Calculated properties

compound  space group  theory  E_form [eV atom⁻¹]
Ca2Pd4Bi3  Cmce, orthorhombic  r²SCAN  -0.6
La4AsTeSe2  P2/m  r²SCAN+rVV10  -2.1
Cr6GaGe  Pm-3, cubic  r²SCAN  0.0
Ti2IrPdGa2  P-6m2, hexagonal  r²SCAN  -0.7
Ba2Mn2TiSi2O9(PO4)  P-1, triclinic  r²SCAN+U  -3.0
LaNiAs  I41md, tetragonal  r²SCAN  -1.2
CaYBi  I4/mmm, tetragonal  r²SCAN+rVV10  -0.8
K5Pb24  I-43m, cubic  r²SCAN  -0.2
Li2NdDyO2Se2  P4mm, tetragonal  r²SCAN  -2.6
RbLi6IrO6  R-3m, rhombohedral  r²SCAN  -1.7
K2CeSi3O9  P63/m  r²SCAN  -3.0
Ba2TlPb  P21/m  r²SCAN  -0.7
YFe4Ga  F-43m  r²SCAN  0.0
Ni6AlSi  P4/mmm, tetragonal  r²SCAN  -0.4
LaPdZn2Si  Imm2, orthorhombic  r²SCAN  -0.7
PtN2Se2  C2/m, monoclinic  r²SCAN+rVV10  -0.3
Na3TeO3F3  R3, rhombohedral  r²SCAN  -2.1
Zr4RuRh3  P4/mmm  r²SCAN  -0.8
YPtSn  P-62m, hexagonal  r²SCAN  -1.2
K2Cu2PaS4  C2/m  r²SCAN  -1.3
CaCu2Zn3  P6/mmm  r²SCAN  -0.2
Na3LiPa2S6  C2/m, monoclinic  r²SCAN  -1.7
C11H13NO4  P-1, triclinic  r²SCAN+rVV10  -0.3
NaSr2AcS4  P2/m, monoclinic  r²SCAN+rVV10  -2.3